Within r²SCAN, Ba4 N4 Zr1 (P-1) is found to have a maximum polar LO phonon wavenumber of 652 1/cm.
Within r²SCAN, H1 Li1 Nd2 O3 (Immm) is found to have a maximum polar LO phonon wavenumber of 1468 1/cm.